First-principles data

short-circuited TiN(111)/Hf0.5Zr0.5O2(001)/TiN(111) capacitor with a polar Pca2_1 film and Ti-terminated electrodes, t = 8 cation planes, cation-ordered alloy, rock-salt TiN strained to lattice-match the film, sharp single-domain model, P measured from the cubic fluorite phase, Nb substituted for the electrode metal in its first plane at the top interface, P directed away from the top interface
functional: r2SCAN+rVV10
remark: not checked against measurements; the film became distorted at an interface; the reference film became distorted at an interface
modification-induced shift of the top electron barrier height relative to the unmodified interface: 0.08 eV

shorted metal-ferroelectric-metal structure of Pca2_1 Hf0.5Zr0.5O2(001) with Mo(110) as top and bottom electrodes, 8 cation planes thick, ordered alloy, bcc Mo strained to the oxide's in-plane lattice, abrupt single-domain model, P relative to fluorite (cubic), top Mo electrode with its interface plane replaced by Ta, P toward the top interface
functional: PBEsol on r2SCAN+rVV10 geometries
remark: not checked against measurements
modification-induced shift of the top electron barrier height relative to the unmodified interface: -0.24 eV

short-circuited TiN(111)/Al0.67Sc0.33N(0001)/TiN(111) capacitor with a wurtzite film and Ti-terminated electrodes, 8 cation planes thick, ordered alloy with zigzag chains of the minority cation, rock-salt TiN strained to the film, abrupt single-domain model, W replacing the metal in the electrode's first plane at the top interface, P pointing away from the top interface
functional: RPBE on r2SCAN+rVV10 geometries
remark: not checked against measurements; the electrode is strained by up to 5.6%; an electrode reconstructed
modification-induced shift of the top electron barrier height relative to the unmodified interface: -0.02 eV